Computed values

PBEsol on HSE06 geometries run on GaN, In_Ga-Mn_Ga, charge 0, spin 2, about Cs symmetry, nucleus: Ga with 4 N at 1.94 to 1.95 Å, 3.15 Å from the atom with the most spin, mean of 2 alike finished: quadrupole coupling eQVzz/h of ⁶⁹Ga = -2.58 MHz, net spin on the atom (in its Voronoi cell) = 0.013 electrons
PBEsol on HSE06 geometries run on beta-Ga2O3 (C2/m), Be on Ga's site next to Zr on Ga's site, charge +1, spin 1/2, on the Ga site with 4 O at a mean 1.84 Å and the Ga site with 6 O at a mean 2.00 Å, about C1 symmetry, nucleus: Ga with 6 O at 1.92 to 2.11 Å, 2.11 Å from the atom with the most spin finished: quadrupole coupling eQVzz/h of ⁶⁹Ga = 17.5 MHz, net spin on the atom (in its Voronoi cell) = -0.006 electrons